Calculations on Ca$_3$AuGe$_3$ (space group Pmmn, No. 59) with r2SCAN yield a D$_{calc}$ of 5.23 g/cm3, an energy above the convex hull of competing phases of 60 meV per atom, an E$_{coh}$ of 3.76 eV atom⁻¹ and a DOS at E$_F$ of 0.25 per eV per atom.